Computed values

Formula & Space group & Case & Method & Substitution energy [eV] \\
\hline
Na9Sb2P & C2/m & S substituting for Sb, 1 in 4 & DFT-PBEsol & -0.39 \\